PBEsol run on Hf3ZrGe2Si6 in C2, #5 finished: ρ = 7.993 g/cm^3, nearest-neighbor distance averaged over all atoms = 2.648 Å, lattice parameter along the a axis = 8.942 Å, b-axis length = 8.633 Å, c = 5.062 Å, conventional unit cell angle β = 90.01 deg
HSE06@PBE run on HfSnO4 in Cmmm, #65, neutral Sn-site vacancy (VSn), under -0.75% of biaxial strain in the (001) plane ({001} on the underlying tetragonal axes), 24-atom cell finished: theoretical widest band gap in the vicinity of the Fermi level = 4.632 eV, theoretical occupied-unoccupied gap = 4.632 eV
PBEsol run on Y2AlSi2 (100) in Immm, #71, 12.2 Å film finished: density of states within about 0.2 eV of the Fermi energy = 0.596 states/eV per atom
PBE run on Ti2CN (110) in P4/mmm, #123, 8.6 Å film finished: E_vac − EF = 3.50 eV
PBE run on hexagonal MnNiGe (11-20), 4.1 Å film finished: E_vac − EF = 4.58 eV
TPSS run on GeSi2N4 in P21/m finished: theoretical widest band gap in the vicinity of the Fermi level = 3.838 eV, theoretical occupied-unoccupied gap = 3.838 eV
PBE+D3(BJ) run on SiSSe in P3m1, #156, ultrathin sheet, 1 layer (remark: doubtful) finished: hole effective mass (harmonic mean over directions) = 0.406 m₀
PBE+D3 run on layered hexagonal AlN in P63/mmc, (10-10) surface, 8.6 Å film finished: ionisation energy = 4.75 eV [measured: AlN (P63mc): ionisation energy = 9.5 eV (air-exposed epitaxial film, unchanged after sputter and anneal, synchrotron ARUPS)]
PBEsol run on HfN in P6_3/mmc, #194, neutral O interstitial (O_i), 36-atom cell finished: largest host-atom relaxation distance = 0.262 Å
PBEsol run on In3Ga3Sb2As4 in Cm, (010) surface, 6.4 Å film (remark: doubtful) finished: E_vac − EF = 4.58 eV
WC run on CsBiF6, thin (11-20)-oriented layer, about 8 Å thick finished: ionisation energy = 9.30 eV
PBEsol run on lonsdaleite Si (10-10), 9.9 Å film, hydrogen-capped finished: electron affinity (EA) = 3.83 eV